Computed values

* gas-phase abstraction Co(Me-amd)2 + H → Co(CH3NC(CH2)NCH3)(Me-amd) + H2, Me-amd: N,N'-dimethylacetamidinate: ωB97X-D3(BJ) (remark: a ground state's spin is unsure) molar reaction entropy Δ<sub>r</sub>S at T = 298 K and p = 1 bar 19.5 J/(mol K), ZPE correction to ΔH<sub>rxn</sub> -9.8 kJ/mol
* amorphous 1:1:2 indium-gallium-zinc oxide, Zn atom (with a share of the trapped electrons; neighbours O at 1.95, 2.02 and 2.10 Å; nearest metal In at 2.69 Å; 1.61 Å from the defect) at an O vacancy (charge 0; the missing O was bonded to 2 In and 2 Zn; nearest metals Zn at 1.6 Å, In at 1.9 Å, In at 2.4 Å, Zn at 2.6 Å and Ga at 3.3 Å): HSE06 on r2SCAN geometries (remark: such values missed their lab check; a learned potential made the glass; the sign means little, as η is near 1) ⁶⁷Zn quadrupolar coupling constant C_Q -14.9 MHz, electric field gradient asymmetry parameter 0.94
* zinc blende AlN with In on 8.33% of the cation sites and Lu on 8.33% of the cation sites, stress-free, one quasi-random Al40In4Lu4N48 cell: HSE06 on r2SCAN+rVV10 geometries (remark: not checked against measurements) energy relative to the wurtzite-type (B4) structure 56.0 meV per formula unit
* the reaction Ir(cod)(Cp)* → Ir(cyclo[CCHCHCHCH])(cod)* + H* on Ir(211) precovered with 7.7 O per nm², 1.82 nm² cell, cod: 1,5-cyclooctadiene: optB88-vdW//rev-vdW-DF2 (remark: the same calculation in rev-vdW-DF2 missed its lab check on clean surfaces' barriers; the barrier may be too low, as DFT didn't follow the whole path) reaction barrier measured from the adsorbed reactant 0.65 eV
* In–O bond cleavage in the indium silicate cluster model In(OH)<sub>2</sub>(H<sub>2</sub>O)–OSi(OH)<sub>3</sub> by aqueous H<sub>2</sub>O<sub>2</sub> with the reagent's O–O bond left intact, pathway with the entering group first bound to the metal, at 1 M etchant with 3 more explicit waters: ωB97M-V/C-PCM//B3LYP-D4 (remark: this method missed its lab check; a structure keeps a stray imaginary mode; includes the metal's uptake of water; the metal may hold too few waters; forms with a further bridge, which can be much lower, were left out) TS4 Gibbs energy ΔG referenced to the separate reactants at 25 °C (In–O bond rupture) 2.1 kJ/mol
* ordered Hf<sub>0.5</sub>Zr<sub>0.5</sub>O<sub>2</sub> (space group Pc, monoclinic), Co dopant on a Hf site (Co<sub>Hf</sub>), polar orthorhombic phase, Hf and Zr in alternate (001) planes, charge -1, spin 2, about C1 symmetry, nucleus: Zr with 7 O at 2.00 to 2.29 Å, 3.54 Å from the atom with the most spin: HSE06 (remark: hardly checked against measurements for such a metal; the isotropic part is numerically unsure by about 3 MHz; the isotropic part lacks core polarization) smallest-magnitude principal value of the ⁹¹Zr hyperfine tensor -1.25 MHz, A(⁹¹Zr) principal value (middle in magnitude) -1.71 MHz, largest-magnitude principal value of the ⁹¹Zr hyperfine tensor -2.66 MHz
* hydroxylated m-HfO<sub>2</sub>(-111) (2.3 terminal OH nm⁻², 2.3 bridging OH nm⁻²), reaction O-SiH2(NEt2)* + H2O → O-SiH2(OH)* + HNEt2 (co-reactant's ligand exchange; following O-H* + SiH2(NEt2)2 → O-SiH2(NEt2)* + HNEt2; the grafted Si is bonded to one O of the surface), 1.31 nm² surface cell: transition-state theory on r2SCAN+rVV10 (remark: this method missed its lab check on barriers; a higher saddle may lie on the way; the barrier may be largely the molecule's release from another site) log10 of the number of barrier crossings per second per free site from the gas at 1 Torr, 400 °C 4.7, log10 of the rate coefficient in s⁻¹ for crossing the barrier out of the adsorbed state at 100 °C 0.7, log10 of the rate coefficient in s⁻¹ for crossing the barrier out of the adsorbed state at 200 °C 3.4, log10 of the rate coefficient in s⁻¹ for crossing the barrier out of the adsorbed state at 300 °C 5.1, log10 of the rate coefficient in s⁻¹ for crossing the barrier out of the adsorbed state at 400 °C 6.3
* nitrogen vacancy near the Si<sub>3</sub>N<sub>4</sub>/GaN(1-100) interface, 2.5 Å deep in the a-Si<sub>3</sub>N<sub>4</sub> layer measured from interface 2, bonded to 3 Si: TASK (remark: one site in one model; not converged with the cell's size; the same calculation in HSE06 missed its lab check) Hubbard U of the defect level, U_eff, with q = +2 as the middle charge state -1.05 eV
* hydroxylated (0001) surface of α-Al<sub>2</sub>O<sub>3</sub> with a bridging OH density of 15.3 nm⁻², O atom (bonded to C and In; accepting an H bond from O; one of 6 alike) of intact adsorbed In(acac)3, adsorbate coverage of 0.73 per nm²: HSE06 ΔSCF on r2SCAN+rVV10 geometries (remark: not checked against measurements) core-level O 1s binding-energy shift (relative to O bonded to C and In in gaseous In(acac)3) -0.92 eV
* gas-phase abstraction Rh(EtCp)(CO)2 + H → Rh(cyclo[C(CH2CH2)CHCHCHCH])(CO)2 + H2: transition-state theory with Eckart tunneling on PW6B95-D3(BJ)//ωB97X-D3(BJ) (remark: not checked against measurements) log₁₀ of the second-order rate constant (cm³ molecule⁻¹ s⁻¹) in the infinite-pressure limit at 100 °C -15.2, log₁₀ of the second-order rate constant (cm³ molecule⁻¹ s⁻¹) in the infinite-pressure limit at 200 °C -14.3, log₁₀ of the second-order rate constant (cm³ molecule⁻¹ s⁻¹) in the infinite-pressure limit at 300 °C -13.7, log₁₀ of the second-order rate constant (cm³ molecule⁻¹ s⁻¹) in the infinite-pressure limit at 400 °C -13.2
* hydroxylated wurtzite ZnO(0001), with 5.6 bridging OH per nm², reaction O-H* + SnCl4 → O-SnCl3* + HCl (first ligand exchange), 1.08 nm² cell: r2SCAN+rVV10 (remark: not checked against measurements; other bonds change too; the polar slab has an unscreened field) ΔE<sub>ads</sub> of the pre-reaction complex (negative when bound) -3.01 eV, reaction energy from separated reactants to separated products -1.35 eV, pre-desorption reaction energy E<sub>rxn</sub> (vs. separated reactants) -2.04 eV, gaseous product desorption energy 0.69 eV
* an O vacancy with added F near the interface of SiO2 on the polar faces of 4H-SiC, 2.6 Å into the amorphous SiO2 from interface 1, the Si face, (0001), of 4H-SiC against SiO2: HSE06 (remark: one site in one model) net spin magnetic moment in charge state +1 0.00 μ_B, d(F–Si), shortest bond of the F atom, q = +1 1.745 Å, atomic charge of F in the intrinsic atomic orbital basis, charge state +1 -0.45 e
* first transition state in the aqueous cleavage of the Si-O bond of Si(CH2OH)(OH)2-OSiH3 (a cluster model of a low-k film or a silane's monolayer) by H3PO4, 3 further explicit waters, etchant at 1 mol/L, associative path; at this point: Si-O forms: ωB97M-V/SMD//B3LYP-D4 Si(central)–O(leaving) Wiberg index 0.61, IAO net charge q(Si) of the central atom 1.76 e, IAO atomic charge on the departing O atom -1.03 e, Wiberg bond index of the forming Si–O bond 0.30
* amorphous Ga-Zn oxide (Ga:Zn = 1:1), O atom (bonded to 2 Ga and 1 Zn; 3.80 Å from the defect) at interstitial H (charge -1; as a hydroxyl; nearest metals Zn at 2.4 Å, Zn at 2.4 Å, Zn at 2.5 Å, Zn at 2.6 Å and Ga at 2.7 Å): HSE06 on r2SCAN geometries (remark: such values missed their lab check; a learned potential made the glass; metals trap two of the electrons; includes a lasting rearrangement of the glass) C_Q(¹⁷O) 5.21 MHz
* V_Si + 3H complex near the amorphous SiO<sub>2</sub>/amorphous InGaZnO<sub>4</sub> interface, distance from interface 1 into the amorphous SiO<sub>2</sub>: 1.8 Å: r2SCAN (remark: one site in one model; a metastable level in HSE06; includes a wider rearrangement of the stack; the same calculation in HSE06 missed its lab check) trap energy E<sub>T</sub> − E<sub>V</sub> for the +3/+2 transition, with respect to the a-InGaZnO<sub>4</sub> valence band 0.26 eV, trap energy E<sub>T</sub> − E<sub>V</sub> for the +1/0 transition, with respect to the a-InGaZnO<sub>4</sub> valence band 0.31 eV
* bare anatase TiO2(101), surface Ti atom (bonded to 5 O, and to Cl of the adsorbate; 0.8 Å below the adsorbate-free surface's top heavy atom) beside intact adsorbed Cl2, coverage 0.86 per nm²: r2SCAN ΔSCF on r2SCAN+rVV10 geometries (remark: its lab check passed, but had no case like this; less sure for a transition metal in a compound) titanium 2p3/2 core-electron binding energy shift (ΔCEBE) from the same level in the substrate -0.11 eV, initial-state contribution to the Ti 2p3/2 core-level shift relative to the substrate peak -0.33 eV, screening component of the substrate-referenced titanium 2p3/2 binding-energy shift 0.22 eV
* (110)-stacked superlattice of perovskite-structured SrZrO<sub>3</sub> and BaZrO<sub>3</sub>, alternating layers 1 and 1 cation planes thick, unstressed, P42mc structure, pseudocubic setting with a ≤ b: LDA (remark: the same calculation in r2SCAN+rVV10 missed its lab check; functionals disagree on whether it's polar; the cell is polar, so this may be a frozen ferroelectric's response) soft-mode wavenumber along a 137 1/cm, frequency of the soft mode polarized along b 137 1/cm, soft-mode wavenumber along c 30 1/cm, relative weight of the soft mode in the phonon part of the permittivity (E ∥ a) 0.21, proportion of the ionic dielectric response along b arising from the soft phonon 0.21, c-axis soft-mode contribution normalized to the c-axis ionic dielectric constant 0.74
* amorphous 3:1:1 indium-gallium-zinc oxide, O atom (neighbours Ga at 1.86 Å (which has 4 O), Zn at 2.06 Å (5 O), In at 2.34 Å (6 O), In at 2.48 Å (5 O)), non-defective cell, melt-quench realization 6, spectrum broadened by 1 eV, photon energies calibrated using the experimental ZnO peak: r2SCAN with a full core hole (remark: such values missed their lab check; a learned potential made the glass) oxygen K-edge XAS onset (0.25 Mb cross-section threshold) 531.75 eV, O K-edge XAS centroid (528–548 eV) 538.34 eV, X-ray absorption peak energy E<sub>p</sub> (O K edge, 1st of 3 peaks) 534.3 eV, O K-edge NEXAFS peak energy (2nd peak out of 3) 538.2 eV, E<sub>peak</sub> (O K-edge absorption, peak 3 of 3) 545.3 eV
* the aqueous cleavage of the Si-O bond of SiF3-OAl(OH)2(H2O) (a cluster model of a silicate of Al) by water (helped by H3PO4), 3 further explicit waters, etchant at 1 mol/L, associative path: ωB97M-V/C-PCM//B3LYP-D4 (remark: this method missed its lab check; the change with temperature is unreliable; the metal has fewer neighbors than in many solids, so may react far more easily than its film; the metal may hold too few waters; forms with a further bridge, which can be much lower, were left out) common logarithm of the transition-state theory (TST) rate per bond per second in 1 molar etchant at 80 °C 4.3, common logarithm of the transition-state theory (TST) rate per bond per second in 1 molar etchant at 160 °C 5.4
* interstitial H in amorphous In-Ge oxide (In:Ge = 5:1), 155-atom sample no. 1: r2SCAN (remark: a learned potential made the glass; not checked against measurements; the RPA puts such levels lower in energy) (+1/-1) CTL below the CBM (minimum-energy site for each charge, hydridic H only at -1) -1.31 eV
* amorphous 3:2:1 indium-gallium-zinc oxide, In atom (neighbours O at 2.03, 2.07, 2.20 and 2.21 Å; H at 1.86 Å; nearest metal Ga at 3.10 Å; 1.86 Å from the defect) at interstitial H (charge -1; as H on metal; nearest metals In at 1.9 Å, In at 2.2 Å, In at 2.7 Å, In at 2.8 Å and Ga at 2.9 Å): LAK ΔSCF on r2SCAN geometries (remark: not checked against measurements; a learned potential made the glass; usually not the lowest form at this charge; without the cell's charged background, about 0.2 eV higher per unit of positive charge) In 3d core-level binding energy shift relative to the In average in the defect-free film -0.17 eV
* In<sub>2</sub>S<sub>3</sub> (monolayer, structure type α-In<sub>2</sub>Se<sub>3</sub>), at +2% biaxial strain, in a form with sixfold metals and the middle anion off-centre, on the polar form's lattice: r2SCAN+rVV10 (remark: not checked against measurements) ΔE relative to the polar phase 29.81 meV per 5-atom cell
* the transition state of the gas-phase silylation Ni(CH2CHCH2)Cp + Si2Cl6 → Ni(SiCl3)Cp + SiCl3CH2CHCH2, singlet path, step 1 of 2: ωB97X-D3(BJ) r(Ni–C) of the scissile bond 2.04 Å, nickel-carbon bond order from Mayer analysis for the bond that the reaction breaks 1.86, length of the silicon–silicon bond that breaks during the reaction 2.56 Å, Mayer bond order of the Si-Si bond cleaved in the reaction 0.61, Ni-Si bond distance (bond that forms during the reaction) 2.28 Å, Mayer bond order of the new Ni–Si bond made by the reaction 0.61
* gaseous IrCp(C4H6), name: (butadiene)(cyclopentadienyl)iridium: G0W0@ωB97X-D3(BJ)//ωB97X-D3(BJ) (remark: not checked against measurements) vertical ionization energy from occupied level 19 (counted from the HOMO, degenerate levels as one) 20.3 eV, vertical ionization energy from occupied level 20 (counted from the HOMO, degenerate levels as one) 22.6 eV, vertical ionization energy from occupied level 21 (counted from the HOMO, degenerate levels as one) 25.4 eV, vertical ionization energy from occupied level 22 (counted from the HOMO, degenerate levels as one) 27.3 eV